First-principles data

SrCaHgGe (space group I4̄m2, no. 119) by DFT-LDA → volume 25.4 Å³ per atom
ordered Al₀.₅Ga₀.₅NbO₄ (space group Cm, no. 8) by PET-MAD-S 1.6 (machine-learned potential) → bulk modulus K 178 GPa
O1-NiO₂ (space group P3̄m1, no. 164), uniaxial strain ∥ [11̄00]: +1.5% by rev-vdW-DF2 → frequency of the lowest Γ-point optical mode (negative values denote imaginary frequencies) 479.4 cm^-1, average κ_L at room temperature 187.3 W/m-K, κ_L perpendicular to c at room temperature 279.3 W/m-K, lattice thermal conductivity κ_L along c at room temperature 3.171 W/m-K, mean phonon thermal conductivity κ_ph at room temperature, excluding phonon-isotope scattering 218.6 W/m-K
K₂MgZnSTe₂ (space group Cm, no. 8), using the K₂ZnCdSTe₂ cell parameters by HSE06 hybrid DFT → calculated E_gap 2.92 eV
Sc2InGaS6 (space group Pm) by rev-vdW-DF2 → formation energy per atom -1.34 eV/atom
Ba₂LaTaO₆ (space group R3̄, no. 148), +2.4% strain along [11̄00], no Poisson relaxation by HSE06 hybrid DFT (remark: without LO-TO splitting) → ω_max(Γ) 773 cm^-1
ScIn₂N₃ (space group P3̄m1, no. 164), -1% equibiaxial strain in (0001) by PET-OMat-S+D3(BJ) (machine-learned potential) → volume 12.0 Å³ per atom
ordered Ba₂.₅Ca₀.₅SiO (space group Imm2, no. 44) by PBEsol+D3(BJ) (remark: doubtful: it includes the strain energy of another functional's geometry) → formation energy per atom -1.47 eV/atom